Calculated properties

A two-dimensional crystal of ordered WS1.5Se0.5 (+4% biaxial strain in its plane) was studied in PBE0@PBE, where its computed smallest direct gap equals 2.409 eV. Within PBE+D3(BJ), orthorhombic ordered CsCuBr1.5Cl1.5 (space group No. 42) (remark: doubtful: the gap is so narrow that the bands may be crossed or inverted) is found to have a computed smallest direct gap of 0.117 eV. rhombohedral ordered Na0.5K0.5TaO3 (space group No. 146) (at 2 GPa) was studied in AM05, where its computed smallest direct gap equals 2.179 eV. Within DFT-LDA, beta-HGaO2 (space group No. 31) is found to have a computed smallest direct gap of 2.886 eV. In experiments on HGaO2 (α, orthorhombic, Pnma), the optical gap is 5.27 eV (direct allowed, sol-gel film on quartz annealed at 300 C, UV-VIS absorption).